Calculated properties

Crystal  System  Theory  Remark  Log10 of the desorption rate constant in s⁻¹ (200 °C)  Log10 of the desorption rate constant in s⁻¹ (300 °C)  Log10 of the desorption rate constant in s⁻¹ (400 °C)
cyclo[CH(SiH$_3$)CHCHCHCH] on Ni/Si-terminated NiSi(010) (b < a < c)  -  detailed balance with unit sticking on RPBE//rev-vdW-DF2  the same calculation in rev-vdW-DF2 missed its lab check on binding energies  9.3  11.2  12.5
Al(N(CH3)2)2Br adsorbed on Al-terminated D023-ZrAl3(110)  -  detailed balance with unit sticking on optB88-vdW//rev-vdW-DF2  the same calculation in rev-vdW-DF2 missed its lab check on binding energies  -11.8  -6.3  -2.5
Hf(CH3O)(MeCp)2(CH3) adsorbed on Hf/N-terminated HfN(100)  -  detailed balance with unit sticking on r²SCAN+rVV10//rev-vdW-DF2  the same calculation in rev-vdW-DF2 missed its lab check on binding energies  -10.6  -5.4  -1.7
Ru(dmbd)(CO)3 adsorbed on Al/Ru-terminated RuAl(110)  dmbd: 2,3-dimethylbutadiene  detailed balance with unit sticking on optB88-vdW//rev-vdW-DF2  the same calculation in rev-vdW-DF2 missed its lab check on binding energies; some starts fell apart, so it may be short-lived  -9.9  -4.6  -1.0
Al(N(CH3)2)2Cl adsorbed on Al/Cu-terminated η2-CuAl(001) (axes b < c < a)  -  detailed balance with unit sticking on RPBE//rev-vdW-DF2  the same calculation in rev-vdW-DF2 missed its lab check on binding energies  4.0  6.8  8.7
Mo(C$_6$H$_6$)$_2$ on Si-terminated Mo$_5$Si$_3$(110)  -  detailed balance with unit sticking on rev-vdW-DF2  this method missed its lab check on binding energies  5.8  7.6  8.8
CH$_3$NC(CH$_3$)NCH$_2$ on Al-terminated Ni$_2$Al$_3$(10$\bar{1}$1)  -  detailed balance with unit sticking on r²SCAN+rVV10//rev-vdW-DF2  the same calculation in rev-vdW-DF2 missed its lab check on binding energies  -25.9  -18.0  -12.5
CH$_2$CNH on Al-terminated NiAl(100)  -  detailed balance with unit sticking on rev-vdW-DF2  this method missed its lab check on binding energies  -16.9  -10.8  -6.5
SiHCl3 adsorbed on Si-terminated ZrSi2(021) (axes c < a < b)  -  detailed balance with unit sticking on rev-vdW-DF2  this method missed its lab check on binding energies  12.3  12.9  13.2
NO adsorbed on Al/Cu-terminated θ-CuAl$_2$(101)  -  detailed balance with unit sticking on r²SCAN+rVV10//rev-vdW-DF2  the same calculation in rev-vdW-DF2 missed its lab check on binding energies  -15.2  -9.6  -5.7
SiI$_3$OCH$_3$* on Si-terminated HfSi(210) (cell axes b < c < a)  -  detailed balance with unit sticking on RPBE//rev-vdW-DF2  the same calculation in rev-vdW-DF2 missed its lab check on binding energies; an adsorbate has partly split; some starts fell apart, so it may be short-lived  4.6  6.7  8.1
SiCl$_2$ on Rh(100)  -  detailed balance with unit sticking on r²SCAN+rVV10//rev-vdW-DF2  the same calculation in rev-vdW-DF2 missed its lab check on binding energies; some starts fell apart, so it may be short-lived  -27.0  -19.4  -14.1
SiBr$_3$N(CH$_3$)$_2$–TiSi$_2$(131) adsorption system (Strukturbericht C54 substrate, Si/Ti termination, Miller indices in the a < b < c setting)  -  detailed balance with unit sticking on r²SCAN+rVV10//rev-vdW-DF2  the same calculation in rev-vdW-DF2 missed its lab check on binding energies; some starts fell apart, so it may be short-lived  3.8  6.2  7.8
cyclo-C(CO)CHCHCHCH_ads at the Pt(111) surface  -  detailed balance with unit sticking on optB88-vdW//rev-vdW-DF2  the same calculation in rev-vdW-DF2 missed its lab check on binding energies  -12.4  -6.9  -3.0
MoBr$_3$ adsorbate on the Si termination of hexagonal MoSi$_2$(10$\bar{1}$1)  -  detailed balance with unit sticking on r²SCAN+rVV10//rev-vdW-DF2  the same calculation in rev-vdW-DF2 missed its lab check on binding energies; the surface itself rearranges; some starts fell apart, so it may be short-lived  -22.5  -15.3  -10.3
HI adsorbed on Si/Ti-terminated Ti5Si3(0001)  -  detailed balance with unit sticking on RPBE//rev-vdW-DF2  the same calculation in rev-vdW-DF2 missed its lab check on binding energies; the program warned about an electronic state; some starts fell apart, so it may be short-lived  12.9  13.2  13.4